Formula; Space group; Functional; Volume-specific absorption cross-section σ_abs/V of a small sphere in H₂O (400–700 nm) [μm²/μm³]; Volume-specific absorption cross-section σ_abs/V of a small sphere in H₂O (700–1350 nm) [μm²/μm³]
Zn2IrMg3Y3; P-62m, no. 189; DFT-r2SCAN; 26; 5.9
Zn5CuZr6; Immm, no. 71; DFT-r2SCAN; 13; 4.9
Sn4Cu2TiHf; P4mm, no. 99; DFT-r2SCAN; 11; 4.4
Pt6SrP2; Pa-3, no. 205; DFT-r2SCAN; 16; 4.9
MgZr2Zn6; P6/mmm; DFT-r2SCAN; 15; 5.1
Al7Ag5Y; Imm2, no. 44; DFT-r2SCAN; 9.8; 4.3
BiHgAs; Cmcm, no. 63; r2SCAN+rVV10; 8.9; 2.0
AuPt4Ni5; P4/mmm, no. 123; DFT-r2SCAN; 15; 3.1
ZnAuCuTi; F-43m, no. 216; DFT-r2SCAN; 15; 6.0
RhNi2Te4; Imma, no. 74; DFT-r2SCAN; 19; 6.0
Sr3Mg2Ag4; C2/m; DFT-r2SCAN; 35; 4.8
Rh6Zn5Si; Immm; DFT-r2SCAN; 18; 7.8
Sc6BiSe2S3; C2/m, no. 12; DFT-r2SCAN; 24; 10
LaSc2Ge4; Immm; DFT-r2SCAN; 12; 6.5
La4CO2S; P2/m; DFT-r2SCAN; 22; 21
Ag6RaSe4; I4/mmm, no. 139; DFT-r2SCAN; 9.3; 3.2
Zn4Cu3Pd2; C2/m, no. 12; DFT-r2SCAN; 30; 2.1
Zn8RhMg3; R3m, no. 160; DFT-r2SCAN; 9.8; 3.1
AlGa2Cu9; P4/mmm, no. 123; DFT-r2SCAN; 24; 1.4
Zr2Ir2Ge; C2/c; DFT-r2SCAN; 12; 4.8
Au3Pd2; Cmcm, no. 63; DFT-r2SCAN; 19; 5.0
Ca2MgGe2; P4/mbm; DFT-r2SCAN; 13; 7.4
YScRu2; Fm-3m; DFT-r2SCAN; 17; 9.0
FeCoGaGe; F-43m; DFT-r2SCAN; 17; 4.1